Simulation summary

crystal  case  theory  remark  result
gaseous TiEt  name: ethyltitanium  r2SCAN-D4//ωB97X-D3(BJ)  not checked against measurements  vertical ionization energy 6.48 eV; adiabatic ionization energy (the cation is rearranged) 6.10 eV; vertical electron affinity 0.51 eV; adiabatic electron affinity 0.53 eV; anion vertical detachment energy 0.55 eV
a Si dangling bond (backed by two C and one N) near the interface of nitrided SiO2 on 4H-SiC(11-20)  0.6 Å into the 4H-SiC from interface 2, total charge +1, reaction: Si-H + H on an anion → bare Si + H2  r2SCAN + harmonic transition-state theory  one path at one site in one model; the reactants have a lower arrangement; only H's modes are counted; no tunnelling; the same calculation in HSE06 missed its lab check  kinetic isotope effect on the forward rate, hydrogen over deuterium (at 125 °C) 4.7; kinetic isotope effect on the forward rate, hydrogen over deuterium (at 400 °C) 2.7
gas-phase abstraction Ir(MeCp)(chd) + O → Ir(cyclo[C(CH2)CHCHCHCH])(chd) + OH  chd: 1,3-cyclohexadiene  transition-state theory with Eckart tunneling on ωB97M-V//ωB97X-D3(BJ)  not checked against measurements; a lower saddle may exist  log10 of the rate constant in cm³ molecule⁻¹ s⁻¹ (100 °C, high-pressure limit) -13.5; log10 of the rate constant in cm³ molecule⁻¹ s⁻¹ (200 °C, high-pressure limit) -13.2; log10 of the rate constant in cm³ molecule⁻¹ s⁻¹ (300 °C, high-pressure limit) -13.1; log10 of the rate constant in cm³ molecule⁻¹ s⁻¹ (400 °C, high-pressure limit) -12.9
aqueous cleavage of the Si-Si bond of Si(OH)-Si under the dimer of a nine-atom cage cut from Si(100) and capped with H (a cluster model of silicon) by HF  explicit solvation by 3 further H2O, 1 mol dm⁻³ etchant, by an associative mechanism  B3LYP-D4/C-PCM  this method missed its lab check  Gibbs energy rise at 25 °C (between the two points that set ωB97M-V's barrier) 88.1 kJ/mol